Simulation summary

| Compound | Symmetry | Theory | C$_{33}$ [GPa] | C$_{44}$ [GPa] | VRH Poisson's ratio | Isotropic aggregate V$_P$ [km/s] | Polycrystalline shear wave velocity [km/s] | Debye temperature Θ$_D$ from the average sound velocity [K] |
|---|---|---|---|---|---|---|---|---|
| MgSnP2 | I-42d | DFT-PBEsol | 80.17 | 36.84 | 0.313 | 5.271 | 2.748 | 313.9 |
| Zr$_3$Sc$_3$Ru$_2$Rh$_4$ | I4/mmm | DFT (r2SCAN) | 270.7 | 57.55 | 0.332 | 5.495 | 2.756 | 357.7 |
| Ti$_2$Pd$_2$Cu$_2$InAl | P$\bar{4}$m2 | DFT-PBEsol | 173.0 | 91.22 | 0.366 | 5.146 | 2.364 | 323.5 |
| KGaSi | P6$_3$/mmc | DFT-PBEsol | 46.00 | 13.68 | 0.204 | 4.981 | 3.036 | 335.0 |